rhombohedral thallium bismuth disulfide [R-3m, rhombohedral] (pressurized to 0.5 GPa) was studied in r2SCANh, where its theoretical band gap equals 1.05 eV. Measurements on TlBiS2 (R-3m) at ambient pressure find a band gap of 0.4 eV.

Within N12, rhombohedral Al2 N1 P1 [R3m, rhombohedral] ((0001) biaxial strain, ε = -4.5%) is found to have a theoretical band gap of 0.00 eV.

orthorhombic ordered Mg0.5Cd0.5S0.5Se0.5 [Pmc21, orthorhombic] was studied in HSE06, where its theoretical band gap equals 2.86 eV.

Within LC-ωPBE, full-Heusler TaFe2Al [Fm-3m, cubic] is found to have a theoretical band gap of 6.43 eV.

Within mTASK, tetragonal Fe1 Ge1 K2 Te4 [I-42m, tetragonal] (-0.5% strain applied along the [001] axis) is found to have a theoretical band gap of 0.50 eV.

Ca2AgInSe4 [I-42m] was studied in HSE06, where its theoretical band gap equals 2.28 eV.

Within B1WC, rock-salt aluminium nitride ((110)-plane biaxial strain: -3%, cell clamped out of plane) is found to have a theoretical band gap of 5.63 eV. As measured, unstrained AlN (P63mc) has a band gap of 6.28 eV.

tetragonal Ga1 Mo1 W1 [I4mm, tetragonal] (with the lattice vectors of TaMoGa) was studied in vdW-DF3-opt2, where its theoretical band gap equals 0.00 eV.

Within GW (G0W0 from r2SCAN), rhombohedral As4 Ga4 Mg1 Se1 [R3m, rhombohedral] is found to have a theoretical band gap of 1.35 eV.

Within GLLB-SC, rhombohedral C2 Si1 Ti1 [R3m, rhombohedral] (pressurized to 6 GPa) is found to have a theoretical band gap of 2.34 eV.

Within r2SCAN50, tetragonal Lu1 Mg1 N1 O1 [P4/mmm, tetragonal] ((110) biaxial strain, ε = +3%) is found to have a theoretical band gap of 5.05 eV.

Within PBEsol, tetragonal Pb3 Te5 Zn2 [I-4m2, tetragonal] is found to have a theoretical band gap of 0.18 eV.

tetragonal Ca1 Pb4 Se5 [I4/m, tetragonal] was studied in HISS, where its theoretical band gap equals 1.60 eV.

Within GLLB-SC, rhombohedral S1 Sb2 Zn1 [R3m, rhombohedral] is found to have a theoretical band gap of 1.03 eV.

tetragonal thallous tungstate [I-42m, tetragonal] was studied in HSE12, where its theoretical band gap equals 3.69 eV.

Within LDA, monoclinic Br3 I2 In3 Tl2 [C2/m, monoclinic] is found to have a theoretical band gap of 0.69 eV.